First-principles data

Calculations on Sn migration by the vacancy mechanism in NiAl in Pm-3m (on Al's site, paired with a vacancy of Al) with PBEsol on r²SCAN geometries (remark: the same calculation in r2SCAN missed its lab check; an upper bound) yield a diffusion activation energy at constant vacancy concentration of 1.71 eV.